DFT results

compound; system; theory; remark; isotropic component of the ¹⁸³W hyperfine interaction [MHz]
monoclinic HfO₂; complex of a tin dopant on a hafnium site and a tungsten dopant on a hafnium site (Sn_Hf–W_Hf), charge +1, spin 1/2, about C1 symmetry, nucleus: W with 7 O at 1.93 to 2.21 Å, part of the defect and with the most spin; PBEsol on HSE06 geometries; "transition-metal guests' couplings missed their lab check; much of the isotropic part may be the PAW potential's error; the PAW potential made test molecules' isotropic parts too large; the orbital term is left out, and may be large; the isotropic part lacks core polarization"; -113
zinc-blende Si₀.₅Ge₀.₅; interstitial tungsten atom (Wᵢ), an ordered alloy, charge +1, spin 1/2, about C3v symmetry, nucleus: W with 4 Si at 2.44 to 2.52 Å and 6 Ge at 2.79 to 2.87 Å, part of the defect and with the most spin; HSE06 hybrid DFT; "transition-metal guests' couplings missed their lab check; sensitive to the k-mesh; much of the isotropic part may be the PAW potential's error; the PAW potential made test molecules' isotropic parts too large; rough, as it's sensitive to the k-mesh; the orbital term is left out, and may be large; the isotropic part lacks core polarization; in a test radical the isotropic part was over 25% off the all-electron value"; -35.8
alpha-Al₂O₃; interstitial tungsten atom (Wᵢ), charge +2, spin 1, about S6 symmetry, nucleus: W with 6 O at 2.08 Å and 2 Al at 2.31 Å, part of the defect and with the most spin; HSE06 hybrid DFT; "transition-metal guests' couplings missed their lab check; much of the isotropic part may be the PAW potential's error; the PAW potential made test molecules' isotropic parts too large; the orbital term is left out, and may be large; the isotropic part lacks core polarization; in a test radical the isotropic part was over 25% off the all-electron value"; -200